Simulation summary

NaNi3AlO5 (P2/m) by DFT (r2SCAN) -> largest atomic magnetic moment 1.61 μB, net magnetization 0.00 T, energy advantage of parallel spin alignment over the best alternative arrangement -112 meV per magnetic atom
nickel disilicide (NiSi2) (Fm-3m) by DFT (r2SCAN) -> bulk elastic modulus 163 GPa